monoclinic Tm4Ni2InGe4 (space group C2/m, #12) | DFT (PBE) | unit-cell edge length a 15.34 Å | b-axis lattice constant 4.201 Å | unit-cell parameter c 6.974 Å | β (conventional cell) 108.6 °
hexagonal LiMg2 (space group P6_3/mmc, #194), -1% uniaxial strain along [0001] | DFT (PBE) | unit-cell edge length a 3.155 Å | unit-cell parameter c 14.97 Å | theoretical density 1.429 g/cc | ⟨dNN⟩ 3.043 Å | shortest Li nearest-neighbour distance 3.043 Å | longest Li–neighbour distance in the first coordination sphere 3.155 Å
tetragonal RbK2FeF5 (space group P4/mbm, #127) | PBE+U | unit-cell edge length a 7.309 Å | unit-cell parameter c 6.404 Å
NaTl-type LiIn | DFT (PBEsol) | unit-cell edge length a 6.772 Å | theoretical density 5.209 g/cc | ⟨dNN⟩ 2.932 Å; vs experiment: a = 6.801 Å (NaTl type, 300 K, neutron diffraction), density 5.158 g/cm³ (single crystal, 293 K)
monoclinic WPt6Al6 (space group Cm, #8) | DFT (PBEsol) | unit-cell edge length a 10.38 Å | b-axis lattice constant 7.699 Å | unit-cell parameter c 6.365 Å | theoretical density 12.19 g/cc | ⟨dNN⟩ 2.519 Å | β (conventional cell) 125.7 °
trigonal HfSnSSe3 (space group P3m1, #156) | PBE+D3(BJ) | unit-cell edge length a 3.735 Å | unit-cell parameter c 11.99 Å | theoretical density 6.490 g/cc | ⟨dNN⟩ 2.653 Å | shortest Se nearest-neighbour distance 2.669 Å | longest Se–neighbour distance in the first coordination sphere 2.696 Å
BaSrRu2O6 (space group Amm2) | DFT (PBEsol) | unit-cell edge length a 7.461 Å | b-axis lattice constant 3.247 Å | unit-cell parameter c 10.32 Å | theoretical density 6.946 g/cc | ⟨dNN⟩ 2.109 Å
orthorhombic LiMnO2 (space group Fddd, #70) | PBE+U | unit-cell edge length a 8.074 Å | b-axis lattice constant 8.117 Å | unit-cell parameter c 9.383 Å